At the PBEsol level, Sc3Al2N5 [C2/m] (-3% biaxial strain in the (100) plane) shows a strain energy per atom of 30.33 meV/atom and a mean biaxial stress (tension positive) of -16.47 GPa.
At the rev-vdW-DF2 level, orthorhombic GeS (-2% uniaxial strain along [001]) shows a strain energy per atom of 0.822 meV/atom and an axial stress under uniaxial loading (tensile positive) of -0.560 GPa.